First-principles data

According to BEEF-vdW, orthorhombic PbTi2O5 (Pmmn) has a calculated band gap of 2.63 eV.
At the HSEsol level, tetragonal BaSrLa4Zn2O10 (I422) shows a calculated band gap of 4.64 eV.
According to DFT-PBEsol, TaWMoP3 (R3) has a calculated band gap of 0.00 eV.
At the GW (G0W0@r2SCAN) level, Ge2Bi2TeSe5 (Cm) shows a calculated band gap of 1.01 eV.
At the DD-r2SCANH level, orthorhombic MgZnSSe (Pmm2) shows a calculated band gap of 3.77 eV.
According to DFT-r2SCAN, cubic NaAuSe (F-43m) has a calculated band gap of 0.00 eV.
At the DD-RSH-CAM level, In2TeSe (P-6m2) shows a calculated band gap of 0.88 eV.
At the r2SCAN+SOC level, NbTaW2Si2 (Fmm2) shows a calculated band gap of 0.00 eV.
According to HISS, triclinic Cu2Al2Te2SeS (P1) has a calculated band gap of 2.86 eV.
At the DFT-HSE06 level, orthorhombic MgZn3S3Te (Pmn2_1) shows a calculated band gap of 3.16 eV.
At the DFT-HSE06 level, monoclinic Ag2CdSnSeSTe2 (Cm) shows a calculated band gap of 0.47 eV.
According to DFT-PBEsol, orthorhombic Ga3Al3P4Sb2 (Pmm2) has a calculated band gap of 0.69 eV.
According to SCAN, SrCdO2 (R-3m) has a calculated band gap of 2.16 eV.
At the DFT-HSE06 level, scheelite LuNbO4 (I41/a) shows a calculated band gap of 5.36 eV.
Experimentally, CsInSe2 (phase not stated) has a band gap of 2.81 eV. According to evGW@r2SCAN, CsInSe2 (C2/c) has a calculated band gap of 3.98 eV.
Measurements on unstrained AgGaTe2 (chalcopyrite, I-42d) find a band gap of 1.32 eV (298 K, direct). According to WC, chalcopyrite AgGaTe2 (+3% isotropic strain within the (110) plane) has a calculated band gap of 0.18 eV.
At the DFT-HSE06 level, KLiTe (Pnma) shows a calculated band gap of 3.33 eV.
At the DFT-PBEsol level, trigonal TiIrAl3 (P3m1) shows a calculated band gap of 0.00 eV.
At the GW (G0W0@r2SCAN) level, ZrSn3S6Se2 (C2/m) shows a calculated band gap of 1.19 eV.
At the DFT-HSE06 level, hexagonal YNiAs (P6_3mc) (in the unit cell of YPdAs) (remark: doubtful) shows a calculated band gap of 0.00 eV.
At the DFT-PBEsol level, tetragonal La2Mn2O3Te2 (I4/mmm) (ε_biax = -2.4% in the (100) plane, all other strains zero) shows a calculated band gap of 0.00 eV.
At the DFT-r2SCAN level, cubic Ba2GaNbO6 (Fm-3m) (ε_biax = +3% in the (111) plane, all other strains zero) shows a calculated band gap of 3.53 eV.
Experiment gives Sn3N4 (γ, spinel, Fd-3m) a band gap of 1.55 eV. According to DFT (LDA), rhombohedral Sn3N4 (R-3m) has a calculated band gap of 0.00 eV.
According to DFT (LDA), GeSi3 (P-4m2) (+2.4% uniaxial strain along [100]) has a calculated band gap of 0.15 eV.
According to DFT-HSE06, MgAl2O4 spinel (Fd-3m) (-1.2% uniaxial strain along [111]) has a calculated band gap of 7.19 eV.
According to PBEsol0+SOC, rhombohedral LiSc2NbO6 (R3) (+1.5% isotropic strain within the (0001) plane) has a calculated band gap of 6.23 eV.
According to DFT-PBEsol, monoclinic BaAgPSe3 (P2_1/m) has a calculated band gap of 0.00 eV.
According to DFT-HSE06, rhombohedral CsK2Cu3As2 (R-3m) (under an applied pressure of 4 GPa) has a calculated band gap of 1.75 eV.
At the DFT-PBEsol level, Mg6La4AgAu (Fmm2) shows a calculated band gap of 0.00 eV.
According to DFT-PBEsol, trigonal CuScSe2 (P3m1) (remark: doubtful: it relaxed to a cell whose proportions differ from the given one's by over 8%) has a calculated band gap of 0.76 eV.
At the DFT-HSE06 level, tetragonal Ca4Mn4Sn3Ge (I4mm) (in the unit cell of Sr4Mn4Sn3Ge) shows a calculated band gap of 0.00 eV.
At the optB88-vdW level, cubic ZrAuIn (F-43m) shows a calculated band gap of 0.48 eV.